1. Ti5Ru6 [Immm], +1% (100) biaxial strain: WC density of states N(E) averaged over approximately EF ± 0.4 eV 0.717 states/eV per atom
2. Mg4WTe3O16 [C2]: DFT-r2SCAN electron effective mass m* 0.57 mₑ
3. Ca2Ag5Al2 [P4/mmm]: DFT-r2SCAN cell volume per atom 20.8 Å3/atom
4. C28H12F4N4O2S2 [P-1], at a pressure of 1 GPa: r²SCAN+D4 (remark: doubtful) electron effective mass m* 1.59 mₑ
5. Hf2NbSn [Cmcm]: DFT (LDA) density of states N(E) averaged over approximately EF ± 0.2 eV 0.810 states/eV per atom
6. orthorhombic MnCoSi [Pnma]: DFT-PBEsol maximum distance from Si to its first-shell neighbors 2.512 Å
7. FePt4Ni2Pd [Pm]: SevenNet-0 (machine-learned potential) cell volume per atom 13.9 Å3/atom
8. SrCd2N2 [P-3m1]: vdW-DF3-opt2 G_Hill 51.09 GPa, VRH Young's modulus 129.7 GPa, stiffness matrix element C11 169.2 GPa, stiffness matrix element C12 55.68 GPa, stiffness matrix element C13 67.87 GPa, stiffness matrix element C33 127.9 GPa
9. hexagonal Mg2Ni, shear strain of +1.5% between the [11-20] and [1-100] directions: DFT-PBEsol density of states N(E) averaged over approximately EF ± 0.4 eV 0.499 states/eV per atom, strain energy per atom 0.474 meV/atom, shearing stress 0.612 GPa
10. Al4As3N [Pm-3m]: MS-B86bl cell volume per atom 16.2 Å3/atom
11. ZrPt2In5 [I4/mmm]: PET-OMat-S (machine-learned potential) bulk modulus B0 85 GPa
12. Fe7Ge [I4/mmm]: DFT-r2SCAN cell volume per atom 11.9 Å3/atom